First-principles data

Compound, Space group, System, Theory, Result
trigonal MnFe2Ni9, "P-3m1, No. 164", under uniaxial strain of +3% in the [11-20] direction, PET-OMat-S (machine-learned potential), average volume per atom 11.2 Å³/atom
tetragonal Co6ZnGeC2, "P4/mmm, No. 123", +0.8% (001) biaxial strain, PET-OMAD-S (machine-learned potential), strain-induced change in total energy 1.882 meV/atom; ⟨σ∥⟩ (tension positive) 3.709 GPa